| Crystal | System | Theory | Remark | Oxygen-17 quadrupolar coupling C_Q [MHz] | Asymmetry parameter η of the electric field gradient tensor |
|---|---|---|---|---|---|
| InGaZnO₄ (amorphous, low density, 5.53 g/cm³) | O atom (bonded to 1 Ga and 3 Zn; 2.75 Å from the defect) at interstitial H (charge +1; as a hydroxyl; nearest metals Zn at 2.4 Å, Zn at 2.4 Å, Zn at 2.4 Å, Ga at 2.4 Å and In at 2.7 Å) | r2SCAN meta-GGA | such values missed their lab check; a learned potential made the glass | 2.08 | 0.58 |